Simulation summary

PBEsol+U predicts that a sheet of MnBi2S4 has a total magnetic moment per atom of 0.71 μB per atom.
RPBE predicts that MnFeNi6 (space group Cmmm, #65) (+3% biaxial strain parallel to (001)) has a total magnetic moment per atom of 1.26 μB per atom.
PW91 predicts that CuFeSe2 (space group P-42m, #111) (remark: not the ground state) has a total magnetic moment per atom of 0.58 μB per atom.
PBE+U predicts that MnSO4 (space group Cmcm, #63) (spin-polarized, FM) has a total magnetic moment per atom of 0.83 μB per atom.
WC gives CdMnS2 (space group Cm) a total magnetic moment per atom of 1.25 μB per atom.
LDA (VWN) gives Mn2Co2PdNi3 (space group Pmm2, #25) a total magnetic moment per atom of 1.08 μB per atom.
DFT (LDA) gives Mn2Fe2Ni (space group Fmm2, #42) a total magnetic moment per atom of 1.27 μB per atom.
DFT-PBE predicts that La2MnCoSi2 (space group P-4m2) has a total magnetic moment per atom of 0.15 μB per atom.